First-principles data

When PdBrF (R-3m) is calculated with r²SCAN+rVV10, the V/N is 21.3 Å³/atom.